DFT results

compound; space group; case; functional; remark; number density of defects degrading the 300 K lattice thermal conductivity by 10% [cm^-3]; number density of defects degrading the 300 K lattice thermal conductivity by 50% [cm^-3]
diamond cubic Si; Fd-3m; interstitial W, neutral; HSE06 (partly with r²SCAN force constants) + T-matrix and Boltzmann transport; "the same calculation in r2SCAN missed its lab check; from a small supercell, whose images affect the defect strongly"; 1.5e+18; 2.6e+19
4H-SiC; P63mc; O on C's site, 4H polytype, hexagonal (h) C site, charge +1, 1 unpaired electron, no free-carrier scattering, averaged over directions; r²SCAN + T-matrix and Boltzmann transport; "this method missed its lab check on dopants that give free carriers; the defect's scattering is probably a little low; leaves out scattering by the defect's spin or reorientation"; 5.5e+18; 9.4e+19
zinc-blende GeSi; -; Pb substituting for Si (Pb_Si), ordered cell, neutral defect; HSE06 (partly with r²SCAN force constants) + T-matrix and Boltzmann transport; "the same calculation in r2SCAN missed its lab check; the real, disordered material conducts heat much less well"; 6.7e+17; 2.8e+19
zinc-blende GaAs; -; Li substituting for Ga (Li_Ga), defect charge -2, carrier-phonon scattering not included; HSE06 (partly with r²SCAN force constants) + T-matrix and Boltzmann transport; "the same calculation in r2SCAN missed its lab check on dopants that give free carriers; the defect's scattering is probably a little low; the change in the bonds probably reaches beyond the atoms calculated; from a small supercell, whose images affect the defect strongly"; 9.9e+18; 1.3e+20